Simulation summary

r2SCAN meta-GGA run on EuIr2B2 (space group Fddd, orthorhombic) finished: wavelength (dip in reflectance) = 590 nm, reflectance (dip in reflectance) = 38 %
r2SCAN meta-GGA run on Sr2PdAgIn4 (space group Amm2) finished: wavelength (dip in reflectance) = 670 nm, reflectance (dip in reflectance) = 53 %
r2SCAN meta-GGA run on TaAu5 (space group C2/m, monoclinic) finished: wavelength (dip in reflectance) = 410 nm, reflectance (dip in reflectance) = 44 %
r2SCAN meta-GGA run on Sc4Ni3Zn (space group P4/mmm, tetragonal) finished: wavelength (dip in reflectance) = 600 nm, reflectance (dip in reflectance) = 33 %
r2SCAN meta-GGA run on Sr2AgGa3 (space group Fmmm, orthorhombic) finished: wavelength (dip in reflectance) = 430 nm, reflectance (dip in reflectance) = 28 %
r2SCAN+rVV10 run on Y4SiSbTe2 (space group P2/m, monoclinic) finished: wavelength (dip in reflectance) = 440 nm, reflectance (dip in reflectance) = 31 %
r2SCAN meta-GGA run on Sc2MgGaC (space group P4/mmm, tetragonal) finished: wavelength (dip in reflectance) = 520 nm, reflectance (dip in reflectance) = 38 %
r2SCAN meta-GGA run on CaRhPtGa2 (space group I-4m2) finished: wavelength (dip in reflectance) = 720 nm, reflectance (dip in reflectance) = 54 %